| compound | space group | method | result | measured |
|---|---|---|---|---|
| stannite Cu2ZnGeSe4 | I-42m | r2SCAN | volumetric mass density 5.54 g/cm^3; atomization energy per atom 3.34 eV per atom | density 5.549 g/cm³ (stannite, 300 K, X-ray) |
| LiMnVF6 | No. 149 | PBE | volumetric mass density 3.62 g/cm^3; E_compound − E_competing phases 32 meV per atom; atomization energy per atom 4.67 eV per atom | LiMnVF6 (trigonal, LiMnGaF6 type, P321): density 3.705 g/cm³ (X-ray density) |
| RbAu2PS4 | No. 23 | r2SCAN | volumetric mass density 5.01 g/cm^3; E_compound − E_competing phases 36 meV per atom; atomization energy per atom 3.38 eV per atom | - |
| Zr2BCl2 | No. 164 | r2SCAN+rVV10 | volumetric mass density 4.56 g/cm^3; atomization energy per atom 5.84 eV per atom; DOS at the Fermi level 0.224 per eV per atom | - |